Calculated properties

low-cristobalite SiO₂(101) (single-silanol coverage: 4.9 nm⁻²), band of the O-H stretch of weakly hydrogen-bonded OH bonded to Si (the higher in wavenumber of 2 such; one mode per cell) at the reacting site before the step O-HfCl3* + NH3 → O-HfCl2(NH2)* + HCl (earlier: HfCl4 binds at O-H and loses Cl as HCl), 1.6 nm² per periodic cell | rev-vdW-DF2 | mean bond distance of the stretching bonds: 0.974 Å